When Fe2CoNi3 (space group Cmmm) is calculated with r2SCAN, the magnetic moment is 1.64 μB per atom.
When FeCo3 (space group R-3m) is calculated with HSE06, the magnetic moment is 2.12 μB per atom.
When a (11-20) slab of CoPbO6At (space group P312) (7.8 Å thick film) is calculated with r2SCAN, the magnetic moment is 0.15 μB per atom.
We ran HISS on a thin film exposing the (100) face of CoPt2Ni (~9 Å thick ({110} of the parent tetragonal lattice), outermost Pt replaced by Pd) and found that its magnetic moment is 1.02 μB per atom.
We ran LDA on CrRh2Pt3 (space group Cm) and found that its magnetic moment is 0.00 μB per atom.
When a (110) slab of Y2CoAl (space group P4/mmm) (4.8 Å thick film) is calculated with HSE06, the magnetic moment is 0.05 μB per atom.
When a (110) slab of Pd2NiAu (space group P4/mmm) (7.9 Å thick film) is calculated with HSE12 (remark: doubtful: the cells may be in different spin or electronic states, so their differences needn't come from the stated change), the magnetic moment is 0.48 μB per atom.
When a thin film exposing the (001) face of lithium ytterbium oxide (LiYbO2) (around 7 angstroms thick, outermost ytterbium swapped out for iron) is calculated with HSE06+SOC (remark: 4f moments left out), the magnetic moment is 0.83 μB per atom.